Calculations on NpB₁₂ (neptunium dodecaboride) in Fm3̄m with LDA+SOC yield a density of states within about 0.4 eV of the Fermi energy of 0.391 states/eV per atom and a maximum local spin moment of 0.011 Bohr magnetons.
With DFT-PBEsol, we obtain for W₅Si₃ (pentatungsten trisilicide) in I4/mcm (at 6 GPa) a density of states within about 0.4 eV of the Fermi energy of 0.549 states/eV per atom.